Simulation summary

r2SCAN+D3(BJ) predicts that ScSbSe3 in P2_1/m has an electron effective mass m* of 0.70 m_0.
DFT-r2SCAN gives Rb4SeTe in R-3m an electron effective mass m* of 0.32 m_0.
mBJ predicts that ordered ZnS0.25Se0.5Te0.25 in P3m1 has an electron effective mass m* of 0.22 m_0.
DFT-r2SCAN predicts that silver zinc iodide (Ag2ZnI4) in P-42m has an electron effective mass m* of 0.26 m_0.
DFT-r2SCAN gives Cs2HfSe3 in Cmcm an electron effective mass m* of 0.59 m_0.
r2SCAN+D3(BJ) gives KAgGa2S4 in I-42m an electron effective mass m* of 0.22 m_0.
DFT-r2SCAN gives Ag3Al2GaSe6 in P31m an electron effective mass m* of 0.11 m_0.
DFT (LDA) gives SrZnSb in C2/m an electron effective mass m* of 0.32 m_0.
DFT (LDA) gives MgCd3S2Se2 in Pm an electron effective mass m* of 0.10 m_0.
r2SCAN-L gives MgY2HfO6 in R-3 an electron effective mass m* of 0.75 m_0.
HSE12 gives RbNa4CuO2Se in P4/mmm an electron effective mass m* of 0.63 m_0.
DFT-PBEsol gives Sr2HgMoO6 in I4/m an electron effective mass m* of 0.43 m_0.
r2SCAN+SOC gives MgCd2Zn2Te5 in I-4m2 an electron effective mass m* of 0.12 m_0.
DFT-HSE06 gives CuNbVO6 in P1 (remark: doubtful) an electron effective mass m* of 3.11 m_0.
DFT-r2SCAN gives ordered Cd0.5Hg0.25Zn0.25Se0.75S0.25 in Pmm2 an electron effective mass m* of 0.08 m_0.
DFT-HSE06 gives ordered Mg0.25Cd0.5Zn0.25O in Imma an electron effective mass m* of 0.22 m_0.